Calculated properties

Task: estimate the r2SCAN result for Ba3Al2N4 [C2/c].
Answer: elastic modulus c11 121 GPa, elastic modulus c12 55.4 GPa, elastic modulus c13 54.9 GPa, elastic modulus c22 139 GPa, elastic modulus c23 51.0 GPa and elastic modulus c33 131 GPa

Q: What does r2SCAN give for Y4Pd12Al [Im-3m]?
A: The electron occupation of the 4d subshell per yttrium atom is 1.9, the occupied Y 4d band centre relative to EF is -3.13 eV, the electron occupation of the 4d subshell per palladium atom is 9.3, the occupied Pd 4d band centre relative to EF is -3.25 eV, the electron occupation of the 3p subshell per aluminum atom is 2.1 and the occupied Al 3p band centre relative to EF is -3.69 eV.

Q: What does r2SCAN give for rhombohedral Sr3YIr8 [#160]?
A: The calculated band gap with SOC is 0.00 eV.

Task: estimate the r2SCAN shifted to the HSE06 gap result for CdSO3 [P21/c].
Answer: n(0) 1.81, electronic contribution to the dielectric constant 3.26, n(589 nm) 1.83, Δn(λ → ∞) 0.052, Δn at 589 nm 0.051 and Abbe number Vd 41

Task: estimate the r2SCAN result for hexagonal La3IrGa3Ge2 [#189].
Answer: wavelength of the reflectance dip 630 nm and dip reflectivity R_dip 50 %

Q: What does r2SCAN give for MoCr4Al [F-43m]?
A: The wavelength of the reflectance dip is 610 nm and the dip reflectivity R_dip is 61 %.

Q: What does r2SCAN shifted to the HSE06 gap give for monoclinic CaGeP2 [#15]?
A: The calculated offset of the absorption onset above the band gap is 0.33 eV, the threshold energy for direct absorption of 10 per micrometer is 2.29 eV, the direct-transition absorption coefficient α(589 nm) is 4.8 per μm and the ideal solar cell efficiency for a 0.5 μm thick absorber with direct absorption only is 22.6 %.

Q: What does r2SCAN give for rhombohedral Cs4OsO6 [#167]?
A: The ΔE_hull is 0.0 meV/atom, the cohesive energy is 4.08 eV atom⁻¹, the crystal density is 5.50 g cm⁻³ and the ΔEf with SOC is -1.542 eV atom⁻¹.

Q: What does r2SCAN+rVV10 give for monoclinic KSrGeCl5 [#15]?
A: The K-site Vzz is 1.38 ×10²¹ V/m², the K-site field-gradient asymmetry parameter is 0.51, the size of the K NMR quadrupolar coupling CQ is 2.01 MHz, the max. NQR freq. (K) is 1.05 MHz, the Sr-site Vzz is 6.23 ×10²¹ V/m² and the Sr-site field-gradient asymmetry parameter is 0.80.

Task: estimate the r2SCAN result for orthorhombic Y2Al3 [#64].
Answer: electron occupation of the 4d subshell per yttrium atom 2.0, occupied Y 4d band centre relative to EF -1.55 eV, electron occupation of the 3p subshell per aluminum atom 2.4 and occupied Al 3p band centre relative to EF -2.58 eV

Q: What does r2SCAN give for orthorhombic Sc6Ir5Cu [#65]?
A: The real permittivity ε′ at 633 nm is -6.7 and the imaginary part of the dielectric function at 633 nm is 13.

Q: What does r2SCAN give for VCrMnRu [F-43m]?
A: The elastic modulus c11 is 280 GPa, the elastic modulus c12 is 106 GPa and the elastic modulus c44 is 104 GPa.

Q: What does r2SCAN give for LaCuZn2 [F-43m]?
A: The electron occupation of the 5d subshell per lanthanum atom is 3.4, the occupied La 5d band centre relative to EF is -1.96 eV, the electron occupation of the 4f subshell per lanthanum atom is 0.2, the occupied La 4f band centre relative to EF is -1.56 eV, the electron occupation of the 3d subshell per copper atom is 9.7 and the occupied Cu 3d band centre relative to EF is -2.73 eV.

Q: What does r2SCAN give for chalcopyrite BeSnN2?
A: The N-site Vzz is -4.21 ×10²¹ V/m², the N-site field-gradient asymmetry parameter is 0.21, the size of the N NMR quadrupolar coupling CQ is 2.08 MHz and the max. NQR freq. (N) is 1.67 MHz.

Q: What does r2SCAN shifted to the HSE06 gap give for rhombohedral Tl2BaCr2O8 [#166]?
A: The real part of the refractive index at 589 nm with the electric field perpendicular to c is 2.31 and the real part of the refractive index for E ∥ c at 589 nm is 2.27.

Task: estimate the HSE06 result for orthorhombic KNiNpS3 [#63].
Answer: calculated lowest direct bandgap 1.96 eV